DFT results

| Compound | Functional | Result |
|---|---|---|
| I4/mmm In(101) on P63/mmc Ti2GaN(0001), fit 4 | r²SCAN+rVV10 | work of separation 2.86 J/m²; shortest distance across 2.75 Å; contact potential -0.895 eV |
| Fm-3m Al(111) on I-42d SiO2(110) | r²SCAN+rVV10 | shortest distance across 1.76 Å |